## CaBeGe2As4 in #82
B3LYP results
calculated energy band gap: 1.18 eV

## chalcopyrite cadmium germanium arsenide in #122
HSE06 hybrid DFT results
calculated energy band gap: 0.44 eV
measured: band gap 0.53 eV (chalcopyrite, 298 K)